Simulation summary

r2SCAN predicts that the (110) surface plane of AuPtZr (space group I4mm) has a work function Φ of 4.42 eV.

r2SCAN+rVV10 predicts that TiMgCu2Te4 (space group P-42m) has an elastic shear modulus of 15 GPa and a modulus of elasticity of 39 GPa.

r2SCAN+rVV10 gives the (013) surface plane of Rb2GeCl4 (space group Pnma) an E_surf of 0.23 J/m^2.

r2SCAN gives NaTcO3 (space group P21/m) an E_form of -1.75 eV/atom.

r2SCAN predicts that CuHo3GeS7 (space group P63) has an E_form of -1.67 eV/atom.

r2SCAN+rVV10 predicts that tetragonal VPbO3 has a total magnetic moment per atom of 0.00 μ_B/atom.

r2SCAN gives BaIr3O6 (space group C2/m) a D_calc of 8.81 g/cm3, an energy relative to competing phases of 111 meV per atom, a crystal binding energy relative to isolated atoms of 5.27 eV/atom and an electronic density of states at the Fermi level N(EF) of 0.34 per eV per atom.

r2SCAN+rVV10 gives the (012) surface of Co2GeSe (space group Pmn21) an E_surf of 1.21 J/m^2.

r2SCAN predicts that MgHf2N2 (space group R-3m) has a D_calc of 9.95 g/cm3, an energy relative to competing phases of 102 meV per atom, a crystal binding energy relative to isolated atoms of 6.23 eV/atom and an electronic density of states at the Fermi level N(EF) of 0.27 per eV per atom.

r2SCAN predicts that Si6O11S2 (space group C2) has an E_form of -2.64 eV/atom.

r2SCAN predicts that Ti3Sc4N5 (space group P63/mmc) has a D_calc of 4.46 g/cm3, an energy relative to competing phases of 66 meV per atom, a crystal binding energy relative to isolated atoms of 6.27 eV/atom and an electronic density of states at the Fermi level N(EF) of 0.26 per eV per atom.

r2SCAN+rVV10 gives Lu2BaSe4 (space group Pnma) a bulk modulus K of 60 GPa.

HSE06 predicts that TiB4O2N4 (space group P-1) has a calculated Eg^dir of 2.04 eV.

r2SCAN+rVV10 gives Pr3SbSe3 (space group R3c) an elastic shear modulus of 38 GPa and a modulus of elasticity of 97 GPa.

HSE06 gives CeIn(BO3)2 (space group R-3) (remark: the magnetic order is undecided) a total magnetic moment per atom of 0.10 μ_B/atom.

r2SCAN gives Ti2CoSe4 (space group C2/m) a maximum local magnetic moment of 1.84 Bohr magnetons, a μ0M of 0.00 T, a Fermi-level spin polarization magnitude of 0.00 % and an energy of the lowest non-ferromagnetic order relative to the ferromagnetic state of -8 meV per magnetic atom.

HSE06 predicts that Mg2NiO3 (space group Immm) has a total magnetic moment per atom of 0.00 μ_B/atom.

r2SCAN gives the (130) surface plane of Ni2Zr2Hf (space group Pnnm) (no spin) an E_surf of 1.96 J/m^2.

r2SCAN predicts that the (100) surface plane of BeGe20Si10N40 (space group Pm) (remark: perhaps lowered by a distortion) has an E_surf of 1.95 J/m^2.

r2SCAN+rVV10 predicts that interstitial Ag in Mg14SnTe16 (space group Cm) has an Ag binding energy (one added atom) of 0.33 eV, a partial atomic volume of a single added Ag atom of 31.9 Å^3 and a ΔM_tot of the cell on adding one Ag atom of 1 Bohr magnetons.

r2SCAN predicts that Sc2RuAl3 (space group P63/mmc) has a bulk modulus K of 119 GPa.

HSE06 gives Pu3Ga5O12 (space group Ia-3d) a calculated Eg^dir of 1.99 eV.

r2SCAN gives the (102) surface plane of SnAl2ZnAs4 (space group I-42m) (remark: on (102), next to Al and As) an energy barrier for dissociating gaseous H2 on the surface (r²SCAN) of 0.57 eV, an energy barrier for H2 dissociation from the molecularly adsorbed state (r²SCAN) of 0.62 eV, a transition-state energy ETS for dissociative adsorption of H2 (r²SCAN) of 0.57 eV and an E_ads(dissociated H2, adjacent fragments, r2SCAN) of -0.43 eV.

r2SCAN+rVV10 predicts that the (010) surface plane of KHTe2O6F2 (space group P-1) has an E_surf of 0.28 J/m^2.

r2SCAN predicts that NiV2O4 (space group Imma) has a calculated band-gap energy of 0.29 eV.

r2SCAN, against HSE06's band edges gives Na on Ca's site in Ca3P2 (space group C2/m) a donor level below the CBM of 2.20 eV, an acceptor level above the VBM of 0.51 eV, a min(ET − EV, EC − ET) for the deepest defect level of 0.51 eV, a photon energy at the acceptor emission maximum of 1.49 eV and a classical energy barrier to non-radiative capture at the defect of 1.25 eV.

r2SCANh gives Sn7Zn16TiSi8As32 (space group P-4) an E_form of -0.29 eV/atom.

r2SCAN gives a neutral vacancy on the oxygen sublattice (VO) in ZrHf3O8 (space group P-42m) (O-rich) a defect formation enthalpy ΔHf of 6.34 eV.

a hydrogen-like model (on r2SCAN's band mass) predicts that Ga on Si's site in Be3Al2Si3As8 (space group P-4) (remark: a hydrogen-like estimate) has a Ga acceptor level above the valence band maximum of 0.07 eV and a min(ET − EV, EC − ET) for the deepest defect level of 0.07 eV.

the study of adsorption in BEEF-vdW (on RPBE's structures) predicts that the (111) surface plane of Rh2Y (space group Fd-3m) (slab: large) has a BEEF-vdW ensemble uncertainty in the H adsorption energy of 0.08 eV, a BEEF-vdW ensemble spread in ΔE_ads(CH3) of 0.13 eV and a standard deviation of E_ads(H) − E_ads(CH3) over the BEEF-vdW ensemble of 0.06 eV.

r2SCAN predicts that ReAlGe (space group Cmcm) has a D_calc of 11.08 g/cm3, an energy relative to competing phases of 42 meV per atom and a crystal binding energy relative to isolated atoms of 5.17 eV/atom.

r2SCAN+rVV10 predicts that Se33S4 (space group C2) has a D_calc of 4.50 g/cm3, an energy relative to competing phases of 14 meV per atom and a crystal binding energy relative to isolated atoms of 2.73 eV/atom.